DFT results

Fe9Ga7 (Cmmm), (130) surface by r²SCAN -> surface energy 1.76 J/m²
Fe5Al8 (P4/mmm) by r²SCAN (remark: the magnetic order is undecided) -> largest atomic moment 2.13 μB, magnetisation 0.13 T, size of the spin polarisation at Fermi level 16 %, lead of parallel spins over the best other order -73.1 meV per magnetic atom